{"compound": "beta-Si3N4", "system": "P_N center, on the N site with 3 Si neighbours at a mean 1.74 Å, net spin 0 μB at charge 0 and 1 μB at charge -1", "method": "r2SCAN", "remark": "one charge is never the lowest (negative U); such energies were too low in their lab check", "vertical photoionization energy for electron emission from charge state -1 [eV]": 2.26, "vertical emission energy for radiative hole capture at charge state -1 [eV]": 2.73}
{"compound": "single Cu adatom on bare rutile TiO2(110)", "method": "transition-state theory on HSE06//r2SCAN+rVV10 with r2SCAN+rVV10's prefactor", "remark": "the same calculation in r2SCAN+rVV10 missed its lab check on barriers; the program warned about an electronic state; may depend on the cell and k-mesh; depends on the slab's thickness", "rate constant k_hop(25 °C) per path, second easiest direction [s⁻¹]": 3.8e-07, "rate constant k_hop(100 °C) per path, second easiest direction [s⁻¹]": 0.0028, "rate constant k_hop(250 °C) per path, second easiest direction [s⁻¹]": 71, "rate constant k_hop(400 °C) per path, second easiest direction [s⁻¹]": 20000}
{"compound": "acetic acid adsorbed on Si(111), with one Cl on each top Si atom", "system": "coverage 0.87 per nm², intact", "method": "r2SCAN+rVV10", "net atoms-in-molecules (Bader) charge on the adsorbate [e]": 0.00, "ΔE_vac on adsorption [eV]": -0.07}
{"compound": "Ir(111), with a quarter layer of O in fcc hollows (2×2)", "system": "surface Ir atom (bonded to 9 Ir, and to O of the adsorbate; 1.2 Å below the adsorbate-free surface's top heavy atom; Ir-Ir 2.66 to 2.75 Å, Ir-adsorbate O 2.05 Å) beside reacted acetic acid (split into C2H3O (on Ir and O) and OH (on Ir)), coverage 0.98 per nm²", "method": "PBEsol ΔSCF on r2SCAN+rVV10 geometries", "remark": "other products may be lower", "Ir 4f7/2 core-level binding energy relative to EF (calibrated against one experimental peak) [eV]": 60.64, "ΔBE(Ir 4f7/2) vs. the substrate peak [eV]": -0.17}
{"compound": "tetragonal (P42/nmc) phase of Hf0.5Zr0.5O2 doped with Ca on 6.25% of cation sites, with 3.12% of the O sites vacant for charge compensation", "system": "stress-free, one quasi-random Hf15Zr15Ca2O62 cell", "method": "HSE06 on r2SCAN+rVV10 geometries", "remark": "the same calculation in r2SCAN+rVV10 missed its lab check; the tetragonal cell is distorted, and is tetragonal only on average", "relative energy with respect to the ferroelectric Pca2_1 phase [meV per formula unit]": -18.0}
{"compound": "CaPdPb", "space_group": "P-62m", "system": "r2SCAN structure", "method": "HSE06 + Boltzmann transport with a constant mean free path", "remark": "the same calculation in r2SCAN missed its lab check", "1/(e·abs(mean RH)) at 295 K [×10²² cm⁻³]": 1.45, "Hall mobility μH at 295 K per nanometer of mean free path [cm2/V·s]": 2.10}
{"compound": "HfF3 + SiH3F abstraction channel of the gas-phase HfF4 + SiH3 reaction", "method": "ωB97X-D3(BJ)", "Hf–F interatomic distance for the bond that reacts in the first reactant [Å]": 1.90, "first-reactant Mayer bond order for the Hf–F bond that undergoes reaction": 0.98, "atomic charge of Hf in the first reactant from Hirshfeld population analysis [e]": 1.07}
{"compound": "fluorine incorporated in place of oxygen in the amorphous In2O3 network", "system": "at an O site originally bonded to In at 2.05 Å, In at 2.11 Å, In at 2.20 Å, In at 2.23 Å, Fermi level at the conduction band minimum, against ½F2 and ½O2", "method": "r2SCAN", "remark": "a learned potential made the glass; not checked against measurements; one site in one model", "formation energy at charge +1 [eV]": -1.59}